Calculated properties

Crystal  Theory  Minimum adatom–Hf distance in the ground-state adsorption geometry [angstrom]  Adatom height at the lowest-energy site, relative to the outermost atom of the clean surface [angstrom]  Magnitude of the Hirshfeld atomic spin population N↑ − N↓ of the adatom at the minimum-energy site [μ_B]  Energy of the hcp hollow relative to the fcc hollow [eV]
Sb adatom on Hf(0001)  PBEsol  2.88  2.25  0.00  -0.057